With r2SCAN ΔSCF on r2SCAN+rVV10 geometries, we obtain for a Mo atom (in HMoO3; bonded to 3 O, and to O of the surface) of the adsorbed product of the step O-MoO2Cl* + H2O → O-MoO2(OH)* + HCl (earlier: MoO2Cl2 binds at O-H and loses Cl as HCl) on amorphous InGaZnO4 with 6.9 OH per nm² (coverage 0.86 per nm²) (remark: its lab check passed, but had no case like this; one small patch, and a learned potential made the glass; the surface is metastable, as it has a lower form; its calibration, in a metal, may not carry over; the product may have lower forms; less sure, as electrons probably drifted into a level that the hole pulls down; functionals disagree widely; less sure for a transition metal in a compound) a Mo 3d5/2 core-electron binding energy (CEBE) from the adsorbate-free substrate's vacuum level on a scale anchored to one measured line of 237.32 eV. With rev-vdW-DF2, we obtain for SiF4 adsorbed on Ni-terminated δ-Ni2Si(100) (axes b < a < c) a change in zero-point energy upon adsorption of 0.01 eV, a net charge of the adsorbed species by Bader analysis of -0.06 e, a ΔΦ_ads at an area of 1.05 nm² per adsorbate of -0.20 eV and a highest harmonic wavenumber of the adsorbate of 989 cm-1. With r2SCAN+rVV10, we obtain for the reaction GeH4(g) → GeH3* + H* (dissociative adsorption) at the two atoms of one dimer (bare Si and bare Si) on clean Si(001)-(2×1) with a single substitutional C in the top layer, at the nearest equivalent site not directly bonded to the reaction site (2.36 nm² surface cell) (remark: not checked against measurements) a pre-reaction adsorption energy, negative when bound of -0.43 eV and a reaction energy relative to the separated reactants of -2.44 eV. Calculations on a Zn atom (bonded to 4 O; 3.62 Å from the defect) at an O vacancy (charge 0; the missing O was bonded to 2 In and 2 Zn; nearest metals Zn at 1.7 Å, In at 2.0 Å, In at 2.1 Å, Zn at 2.4 Å and In at 3.2 Å) in amorphous In-Ga-Zn oxide (In:Ga:Zn = 1:1:2) with r²SCAN (remark: not checked against measurements; a learned potential made the glass; with the core hole its sign may differ) yield an initial-state zinc 1s core-electron binding energy minus its mean value in the film without defects of 0.16 eV and a Zn 1s binding energy shift in the initial-state approximation, relative to the same atom without the defect of 0.02 eV. With HSE06 (partly with r2SCAN force constants) + T-matrix and Boltzmann transport, we obtain for Mg incorporated on the Be sublattice (Mg_{Be}) in α-beryllium oxide (charge state -2, free-carrier scattering neglected, defect concentration 1 × 10²⁰ cm⁻³) (remark: the same calculation in r2SCAN missed its lab check on dopants that give free carriers; the defect's scattering is probably a little low) an average phonon-defect scattering rate at 3 THz due to force-constant changes only of 110 ns⁻¹, an average phonon-defect scattering rate at 4 THz due to force-constant changes only of 430 ns⁻¹, an average phonon-defect scattering rate at 6 THz due to force-constant changes only of 110 ns⁻¹, an average phonon-defect scattering rate at 8 THz due to force-constant changes only of 210 ns⁻¹, an average phonon-defect scattering rate at 12 THz due to force-constant changes only of 230 ns⁻¹ and an average phonon-defect scattering rate at 16 THz due to force-constant changes only of 230 ns⁻¹. With transition-state theory on r2SCAN+rVV10, we obtain for a single Ir adatom on Cu(110) (remark: this method missed its lab check on barriers; the adatom is metastable, as it's lower once it enters or rearranges the surface) an adatom hop rate per path along the second-easiest diffusion direction at 25 °C of 4.4e-29 s⁻¹, an adatom hop rate per path along the second-easiest diffusion direction at 100 °C of 7.4e-21 s⁻¹, an adatom hop rate per path along the second-easiest diffusion direction at 250 °C of 1.8e-11 s⁻¹ and an adatom hop rate per path along the second-easiest diffusion direction at 400 °C of 2.8e-06 s⁻¹. Calculations on the complex of WCl4 with CH3Cl produced in the gas-phase abstraction reaction between WCl5 and CH3 (triplet multiplicity) with ωB97X-D3(BJ) yield an entropy relative to the separated reactants at 298 K and 1 bar of -126.3 J/(mol K), a Hirshfeld charge of the first reactant fragment of -0.15 e and an excess of spin-up over spin-down electrons on the first reactant's atoms of 1.99. Calculations on the aqueous conversion of [La(NH3)(H2O)7]³⁺ (square antiprismatic, singlet) to [La(NH3)(H2O)9]³⁺ (bicapped square antiprismatic, singlet) (balanced by liquid water) with ωB97M-V/SMD//B3LYP-D4 with no outer waters (remark: not checked against measurements) yield a standard Gibbs energy change at 25 °C of 20.6 kJ/mol.